Simulation summary

1. ScVC2 in R-3m, Ti substituting for Sc, 25% Ti: DFT-LDA density of states within about 0.4 eV of the Fermi level 0.306 states/eV per atom
2. tetragonal Ti5CoIn2N2 in I4/mmm: HSE06 hybrid DFT (remark: not the ground state) largest spin moment on one atom 1.559 μB
3. monoclinic VPt2Se6 in C2/m, two-dimensional (2D) nanosheet, 2-layer slab: DFT (PBE) ionization energy 4.99 eV
4. tetragonal Ti2NbN3 in I4/mmm, (110) facet, slab thickness = 8.6 Å: DFT (PBEsol) work function 2.99 eV
5. TaWO4 in Cmmm: DFT-LDA (remark: doubtful: it includes the strain energy of another functional's geometry) formation energy -2.58 eV/atom
6. Co2P in I4/mmm, under +1.5% of biaxial strain in the (001) plane: DFT (PBEsol) lattice constant a 3.657 Å, lattice constant c 5.053 Å
7. trigonal ZnSnN2 in P3m1, (11-20) facet, slab thickness = 6.8 Å: PET-OMat-S (machine-learned potential) surface energy 1.15 J/m2
8. Ti2CrN3 in Immm: MACE-MPA-0 (machine-learned potential) volume 9.1 Å³/atom
9. SrCaOsH6 in F-43m: DFT (PBEsol) volume 11.1 Å³/atom
10. tetragonal Ga2S2Te in I41md, Li_i^0 center, 30-atom host supercell, chemical potentials taken from the elemental phases: MACE-MPA-0 (machine-learned potential) formation energy -1.48 eV
11. clinopyroxene MgGeO3, (001) facet, slab thickness = 10.2 Å: rigid-ion Morse (force field) surface energy 1.43 J/m2
12. tetragonal ordered Hf0.25Zr0.75O2 in P-42m: DFT-LDA calculated widest gap near the Fermi level 4.074 eV, calculated gap between filled and empty levels 4.074 eV